orthorhombic Hf₂BN (Cmcm) by r2SCAN meta-GGA => density of electronic states at εF 0.24 per eV per atom
tetragonal AgAuSn₄ (I-4m2) by r2SCAN meta-GGA => colour parameter L* 94, CIELAB a* 0.00, CIELAB yellow-blue coordinate b* 1, C* 1